{"compound": "dissociation step H2(a) → 2 H(a) over Mo(110) with an adlayer of 2.9 (CH3)3CN per nm²", "system": "in-plane cell area 1.75 nm²", "method": "harmonic transition-state theory on r²SCAN+rVV10//rev-vdW-DF2", "remark": "the same calculation in rev-vdW-DF2 missed its lab check on clean surfaces' barriers; an adsorbed state may be short-lived; it may split as it lands", "log10 of the forward rate constant in s⁻¹ (200 °C)": 13.0, "log10 of the forward rate constant in s⁻¹ (300 °C)": 13.0, "log10 of the forward rate constant in s⁻¹ (400 °C)": 13.0}
{"compound": "the reaction CH3CHCHC* → CH2CHCHC* + H* on Rh(211)", "method": "harmonic transition-state theory on RPBE//rev-vdW-DF2", "log10 of the forward rate constant in s⁻¹ (200 °C)": 8.0, "log10 of the forward rate constant in s⁻¹ (300 °C)": 8.7, "log10 of the forward rate constant in s⁻¹ (400 °C)": 9.2, "log10 of the backward rate constant in s⁻¹ (300 °C, per site at unit coverages)": 6.9}
{"compound": "ScCp2Cl* + Al(CH3)2* → ScCp2* + Al(CH3)2Cl* on the Al/Sc-terminated Al3Sc(111) surface", "method": "harmonic transition-state theory on optB88-vdW//rev-vdW-DF2", "remark": "the same calculation in rev-vdW-DF2 missed its lab check on barriers; the saddle is only one stage's, and another may be higher; DFT didn't follow the whole path", "log10 of the forward rate constant in s⁻¹ (200 °C, per site at unit coverages)": 7.0, "log10 of the forward rate constant in s⁻¹ (300 °C, per site at unit coverages)": 7.9, "log10 of the forward rate constant in s⁻¹ (400 °C, per site at unit coverages)": 8.5, "log10 of the backward rate constant in s⁻¹ (300 °C, per site at unit coverages)": 9.6}
{"compound": "Rh(C2H5)(CO)2* fragmentation step giving Rh(CO)2* + C2H5* on a RhAl(110) slab with an Al/Rh mixed termination", "method": "harmonic transition-state theory on r²SCAN+rVV10//rev-vdW-DF2", "remark": "the same calculation in rev-vdW-DF2 missed its lab check on barriers", "log10 of the forward rate constant in s⁻¹ (200 °C)": 6.3, "log10 of the forward rate constant in s⁻¹ (300 °C)": 7.5, "log10 of the forward rate constant in s⁻¹ (400 °C)": 8.3, "log10 of the backward rate constant in s⁻¹ (300 °C, per site at unit coverages)": 4.7}